With GGA-PBE, we obtain for Mg2Zn3CdO6 in No. 8 an average distance from Zn to its 4 nearest neighbors of 2.021 Å and an average distance from Cd to its 4 nearest neighbors of 2.191 Å.
With GGA-PBEsol, we obtain for Mg2ZnCd2O5 in Cm an average distance from Zn to its 4 nearest neighbors of 1.987 Å and an average distance from Cd to its 4 nearest neighbors of 2.193 Å.